DFT results

C2NbSc [R-3m], Va_Sc× center, biaxial ε_∥ = +1% in (0001) ({111} in cubic indices), 28 atoms/cell, μ_i from the pure elements by PBE (remark: doubtful: it includes the strain energy of another functional's geometry) → formation energy E_f 7.62 eV